First-principles data

Compound & Space group & Case & Method & Remark & Result \\
\hline
L12 Fe3Ga & - & Co replacing Ga, 1 in 8 & DFT (PBEsol) & - & density of states within about 0.4 eV of the Fermi energy 0.858 states/eV per atom; spin polarisation in the vicinity of the Fermi level -13.25 %; net spin magnetic moment per cell 56.29 Bohr magnetons; highest spin moment of any atom 2.347 Bohr magnetons \\
indium gallium selenide (In7GaSe8) & P3m1 & neutral vacant In site (site 7 of 7), 48-atom cell & r²SCAN+D3(BJ) & - & average outward breathing displacement of the defect's nearest neighbours -0.772 angstrom; maximum displacement of a host atom from its unrelaxed position 1.360 angstrom \\
tantalum chromium sulfide (Ta2CrS6) & C2/m & 2D sheet, 2 layers & HSEsol & - & theoretical band gap 0.00 eV \\
titanium cobalt arsenide (TiCoAs) & Pnma & (0 1 0) surface, 3.7 Å film & DFT (r2SCAN) & - & density of states within about 0.2 eV of the Fermi energy 1.049 states/eV per atom \\
Nb4GaGe & P4/mcc & (101) surface, 6.0 Å film & DFT (r2SCAN) & - & surface energy per unit area 2.24 J m⁻² \\
Ti2Pd2AlSb & I-42d & (110) surface, 8.5 Å film & DFT (r2SCAN) & - & theoretical band gap 0.00 eV \\
Ca-Nb-Ir compound CaNb2Ir2 & I4/mmm & - & DFT (r2SCAN) & - & density of states within about 0.4 eV of the Fermi energy 0.490 states/eV per atom \\
L12 TiRh3 & - & Sb replacing Rh, 1 in 24 & DFT (PBEsol) & - & density of states within about 0.4 eV of the Fermi energy 0.777 states/eV per atom \\
cadmium mercury sulfide (Cd5HgS6) & P2 & Cl replacing S (next to 4 Cd), 1 in 12 & DFT (PBEsol) & - & energy of substitution 0.36 eV \\
nickel copper selenide (Ni4CuSe8) & F-43m & (0 0 1) surface, 4.9 Å film & DFT (PBEsol) & - & workfunction 5.21 eV \\
CaB2F8 & C2/m & - & SOGGA & doubtful & directional harmonic mean hole mass ⟨1/m_h*⟩⁻¹ 6.978 m₀ \\
Mn-Co compound MnCo & P-3m1 & - & hybrid DFT (HSE06) & - & theoretical band gap 0.00 eV \\